[r²SCAN] intermetallic ScZr4Zn5 (No. 123): lattice constant a = 3.313 Å, c lattice constant = 16.72 Å
[r²SCAN] HMgOF (Pmn21): lattice constant a = 3.047 Å, b-axis lattice constant = 4.997 Å, c lattice constant = 4.531 Å, mass per unit volume = 2.903 g/cc, avg. NN distance rNN = 1.445 Å, average distance from Mg to its 6 nearest neighbors = 2.054 Å [measured: HMgOF (phase not stated): density = 2.743 g/cm³ (X-ray density, X-ray cell volume)]
[r²SCAN] c-trizirconium tetranitride (No. 220), manganese substituting for zirconium, 1/12 substitution: lattice constant a = 6.768 Å, mean dopant–neighbour distance over the 8 closest atoms = 2.347 Å, atomic volume change ΔΩ/Ω0 = -0.403 %
[r²SCAN] trinickel silicide (No. 221), bismuth substituting for silicon, 1/8 substitution: lattice constant a = 3.508 Å, mean dopant–neighbour distance over the 12 closest atoms = 2.592 Å, atomic volume change ΔΩ/Ω0 = 3.804 %
[r2SCAN+D3(BJ)] NbMoS2Se2 (No. 187): lattice constant a = 3.318 Å, c lattice constant = 12.51 Å
[r²SCAN] potassium silver antimonide (K2AgSb) (No. 63), zinc substituting for silver, 1/8 substitution: lattice constant a = 10.50 Å, b-axis lattice constant = 8.374 Å, c lattice constant = 6.246 Å, mean dopant–neighbour distance over the 2 closest atoms = 2.579 Å, atomic volume change ΔΩ/Ω0 = 0.100 %
[r²SCAN] vanadium rhodium silicide (V5RhSi2) (No. 115): lattice constant a = 4.643 Å, c lattice constant = 4.729 Å
[r²SCAN] B2 CoGa (No. 221), nickel substituting for gallium, 1/16 substitution: lattice constant a = 2.838 Å, mean dopant–neighbour distance over the 8 closest atoms = 2.474 Å, atomic volume change ΔΩ/Ω0 = -0.681 %
[r²SCAN] calcium indium oxide (Ca3InO) (No. 221): lattice constant a = 4.860 Å
[r²SCAN] magnesium rhodium cobalt boride (Mg2Rh5CoB2) (No. 127), zinc substituting for magnesium, 1/8 substitution: lattice constant a = 9.311 Å, c lattice constant = 2.893 Å, mean dopant–neighbour distance over the 15 closest atoms = 2.809 Å, atomic volume change ΔΩ/Ω0 = -0.344 %
[GGA-PBEsol] Ge2Bi2Te5 (No. 1), arsenic substituting for tellurium (site 10 of 10), 1/20 substitution: lattice constant a = 7.414 Å, b-axis lattice constant = 7.510 Å, c lattice constant = 11.23 Å, mean dopant–neighbour distance over the 5 closest atoms = 2.877 Å, atomic volume change ΔΩ/Ω0 = -1.117 %
[r²SCAN] Rb2RuCl5Br (No. 107): lattice constant a = 7.101 Å, c lattice constant = 10.09 Å, mass per unit volume = 3.455 g/cc, avg. NN distance rNN = 2.625 Å, smallest interatomic separation = 2.335 Å
[GGA-PBEsol] intermetallic BaIr2Sn2 (No. 139): lattice constant a = 4.434 Å, c lattice constant = 11.83 Å, mass per unit volume = 10.84 g/cc, avg. NN distance rNN = 2.792 Å, smallest interatomic separation = 2.613 Å
[r²SCAN] Co2AsO4Cl (No. 11), molybdenum substituting for arsenic, 1/4 substitution: lattice constant a = 4.960 Å, b-axis lattice constant = 6.671 Å, c lattice constant = 6.872 Å, mean dopant–neighbour distance over the 4 closest atoms = 1.801 Å, atomic volume change ΔΩ/Ω0 = 2.126 %
[r²SCAN] InAu7Ge2 (I4/mmm), Ni substituting for Au (4-fold site), 14.3% Ni: lattice constant a = 4.293 Å, mean dopant–neighbour distance over the 4 closest atoms = 2.501 Å, atomic volume change ΔΩ/Ω0 = -5.112 %
[HSE] CaAg2O4 (I41/a): lattice constant a = 5.964 Å, c lattice constant = 9.996 Å
[GGA-PBEsol] intermetallic PuNi5 (No. 191): lattice constant a = 4.804 Å, c lattice constant = 3.896 Å [measured: a = 4.872 Å (CaZn5 type, Pu-rich limit)]
[r²SCAN] intermetallic Ca4Cu (No. 2): lattice constant a = 6.435 Å, b-axis lattice constant = 7.411 Å, c lattice constant = 8.549 Å
[r2SCAN+rVV10] chromium palladium telluride (Cr2PdTe6) (No. 162): lattice constant a = 6.777 Å, c lattice constant = 5.842 Å, mass per unit volume = 6.974 g/cc, avg. NN distance rNN = 2.696 Å, mean interlayer d-spacing = 5.842 Å
[r²SCAN] intermetallic Sr2Pt3AuGa4 (No. 21), germanium substituting for gallium (site 1 of 3), 1/12 substitution: lattice constant a = 6.342 Å, b-axis lattice constant = 6.421 Å, c lattice constant = 9.923 Å, mean dopant–neighbour distance over the 4 closest atoms = 2.544 Å, atomic volume change ΔΩ/Ω0 = -0.094 %
[GGA-PBEsol] intermetallic UFe4Al8 (No. 12), indium substituting for aluminum (12-fold site), 1/16 substitution: lattice constant a = 10.01 Å, b-axis lattice constant = 8.633 Å, c lattice constant = 4.971 Å, mean dopant–neighbour distance over the 12 closest atoms = 2.786 Å, atomic volume change ΔΩ/Ω0 = 2.053 %
[r²SCAN] InAlP2 (Pm), C substituting for P (site 1 of 6), 1 in 12: lattice constant a = 6.908 Å, b-axis lattice constant = 3.927 Å, c lattice constant = 9.786 Å, mean dopant–neighbour distance over the 4 closest atoms = 2.172 Å, atomic volume change ΔΩ/Ω0 = -3.608 %
[r²SCAN] scandium dioxide (No. 12), zirconium substituting for scandium, 1/8 substitution: lattice constant a = 6.675 Å, b-axis lattice constant = 3.383 Å, c lattice constant = 5.732 Å, mean dopant–neighbour distance over the 7 closest atoms = 2.149 Å, atomic volume change ΔΩ/Ω0 = 1.679 %
[r²SCAN] intermetallic ScRuGa (No. 189): lattice constant a = 7.128 Å, c lattice constant = 3.314 Å